Computed values

When aqueous [TeO2F2(OH)2]²⁻ + 2 H⁺ + 2 e⁻ → [TeO2F2]²⁻ + 2 H2O is calculated with DLPNO-CCSD(T)/CBS//B3LYP-D4 plus ωB97M-V/SMD solvation with no outer waters (remark: the same calculation in ωB97M-V/SMD missed its lab check; the method's mean absolute error on like measurements is 0.29 V), the standard electrode potential relative to the standard hydrogen electrode (SHE) is 1.08 V.
We ran ωB97M-V/C-PCM//B3LYP-D4 with no outer waters and a literature proton hydration energy on the aqueous [WOF5]⁻/[WOF5]²⁻ couple (remark: the same calculation in ωB97M-V/SMD missed its lab check) and found that its standard electrode potential relative to the standard hydrogen electrode (SHE) is -0.28 V.
We ran r2SCAN-D4/SMD//B3LYP-D4 with 12 explicit outer waters on the aqueous-phase redox equilibrium [Sn(C6H5O7)(OH)2(H2O)]⁻ + 2 e⁻ + 2 H⁺ ⇌ [Sn(C6H5O7)(H2O)]⁻ + 2 H2O (ligand, in any protonation state: citrate) (remark: the method's mean absolute error on like measurements is 0.30 V) and found that its standard electrode potential relative to the standard hydrogen electrode (SHE) is -0.03 V.
We ran ωB97M-V/SMD//B3LYP-D4 with 12 explicit outer waters on the cathodic half-reaction [TiF6]²⁻ + e⁻ → [TiF6]³⁻ in aqueous medium (remark: the method's mean absolute error on like measurements is 0.19 V) and found that its standard electrode potential relative to the standard hydrogen electrode (SHE) is -0.64 V.
We ran ωB97M-V/C-PCM//B3LYP-D4 with no outer waters and a literature proton hydration energy on the aqueous half-reaction [TiCl(OH)(H2O)4]²⁺ + e⁻ ⇌ [TiCl(OH)(H2O)4]⁺ (remark: the same calculation in ωB97M-V/SMD missed its lab check) and found that its standard electrode potential relative to the standard hydrogen electrode (SHE) is 1.36 V.
When the aqueous half-reaction [CuF4(H2O)2]⁻ + e⁻ ⇌ [CuF4]²⁻ + 2 H2O is calculated with LC-ωPBE-D3(BJ)/SMD//B3LYP-D4 with no outer waters and a literature proton hydration energy (remark: the same calculation in ωB97M-V/SMD missed its lab check; the method's mean absolute error on like measurements is 0.44 V), the standard electrode potential relative to the standard hydrogen electrode (SHE) is 2.31 V.